SnSe2 (space group R-3m), carriers: electrons by full matrix elements in PBEsol, on HSE06's bands → full-matrix-element electron mobility 140 cm²/Vs
MgSnN2 (space group Pna21) by full matrix elements in PBEsol, on HSE06's bands → full-matrix-element electron mobility 880 cm²/Vs
GeBr2 (space group P21/m), carriers: electrons by full matrix elements in PBEsol, on HSE06's bands → full-matrix-element electron mobility 80 cm²/Vs
BiCaSbO₆ (space group No. 149), carriers: electrons by full matrix elements in PBEsol, on HSE06's bands → full-matrix-element electron mobility 83 cm²/Vs